First-principles data

formula & method & remark & rate per path of exchange with a surface atom (25 °C) [s⁻¹] & rate per path of exchange with a surface atom (100 °C) [s⁻¹] & rate per path of exchange with a surface atom (250 °C) [s⁻¹] & rate per path of exchange with a surface atom (400 °C) [s⁻¹] \\
\hline
lone Cu adatom on an Mg-doped Cu(100) surface (1/4 of top-layer sites substituted) & transition-state theory on RPBE with r2SCAN+rVV10's prefactor & not checked against measurements; the adatom is metastable, as it's lower once it enters or rearranges the surface; the added element's arrangement is assumed; the prefactor is assumed, and may be tenfold off & 2.5e+08 & 2e+09 & 2.2e+10 & 8e+10 \\